Calculated properties

* F-43m BN(110) on Pnma InSbS3(001): r²SCAN+rVV10 with HSE06 band edges valence offset (film less substrate) -0.664 eV, conduction offset (film less substrate) 2.98 eV
* Sb2TeSe2 (0001) covered by Al (111): r²SCAN+rVV10 shortest distance across 2.93 Å
* NbY gate electrode on ZrO2: DFT (r2SCAN) (remark: a learned potential made the glass; this method failed a lab check: effective work function on HfO₂) effective work function 3.61 eV
* hexagonal MoTe2 (0001) covered by CaIn2P2 (0001): r²SCAN+rVV10 work of separation 0.753 J/m², shortest distance across 3.02 Å, interface dipole -0.00946 eV
* TaTc gate electrode on Al2O3: DFT (r2SCAN) (remark: a learned potential made the glass; this method failed a lab check: effective work function on HfO₂) effective work function 4.10 eV
* hexagonal CdSe (10-10) covered by ZrH2 (101): r²SCAN+rVV10 (remark: this method failed a lab check: work of separation) work of separation 0.953 J/m²
* AlInN2 (010) [wurtzite (10-10)]/SnNb2O6 (100) stack: r²SCAN+rVV10 with HSE06 band edges valence offset (film less substrate) -0.538 eV, conduction offset (film less substrate) -0.504 eV
* Ba2ZnBi2 (010)/CuInS2 (101) stack: r²SCAN+rVV10 with HSE06 band edges valence offset (film less substrate) 1.05 eV, conduction offset (film less substrate) -0.110 eV